VRhO4 [P21, monoclinic], spin-unpolarized
functional: r2SCAN+U
calculated energy band gap: 0.5 eV

CuTa2C [P63/mmc, hexagonal]
functional: PBEsol
enthalpy of formation: -0.3 eV/atom

K2Se3 [Aea2, orthorhombic]
functional: HSE06
calculated energy band gap: 1.6 eV

PdLiAs [P63/mmc, hexagonal]
functional: r2SCAN
enthalpy of formation: -0.6 eV/atom

AlNi2Si3 [R3m, rhombohedral]
functional: r2SCAN
r2SCAN resistivity of a square wire of width 8 nm at room temperature, including any spin-orbit correction: 18.1 μΩ·cm
electron Drude lifetime τD at room temperature from r2SCAN, with spin–orbit correction if any: 25.1 fs
Ziman resistivity ρe-ph at T = 77 K (r²SCAN plus SOC correction, if any): 0.44 μΩ·cm
Drude plasma energy at the r2SCAN level, with any correction for the spin-orbit interaction: 5.90 eV
r2SCAN phonon-limited temperature coefficient of resistivity α at room temperature with any correction for spin-orbit coupling: 0.425 % per K
resistivity anisotropy ρ_max/ρ_min (r2SCAN, with any spin-orbit correction): 1.16

SO2Cl2 [Fdd2, orthorhombic]
functional: optB86b-vdW
magnetic moment per atom: 0.0 μ_B/atom

ScCu2KB2S6 [P-3, trigonal]
functional: HSEsol
calculated Eg (direct): 2.64 eV
ρ: 2.73 g/cm3
formation energy with respect to competing phases: 63 meV/atom

SrCs2GeO4 [I-4, tetragonal]
functional: r2SCAN
enthalpy of formation: -2.2 eV/atom

B2OS2 [Cmc21, orthorhombic]
functional: r2SCAN
Debye-averaged speed of sound: 5.80 km s⁻¹
maximum speed of sound in any direction: 10.57 km s⁻¹
min. single-crystal sound speed (all directions): 4.79 km s⁻¹
polycrystalline specific acoustic impedance ρv_L: 21.6 MRayl
Cahill minimum thermal conductivity κ_min at room temperature: 1.43 W m⁻¹ K⁻¹

NbZrMnK5O5F6 [P-421m, tetragonal]
functional: PBEsol+U
remark: without LO-TO splitting
maximum zone-center phonon frequency (no LO-TO splitting): 845 cm-1

Cu2PtSc3O6 [P-3m1]
functional: r2SCAN, for the best-conducting or the mean polarisation
photon energy at which the imaginary part of the interband dielectric function reaches 1 (highest-conductivity polarization or polarization average): 0.44 eV

PbSr2RaTe4 [Cmmm, orthorhombic], temperature: 600, bands: hse06, doping: 21
functional: r2SCAN's bands fitted to HSE06's (with spin-orbit coupling)
band gap (+) or band overlap (−) of the band structure used, in HSE06 with SOC: 2.15 eV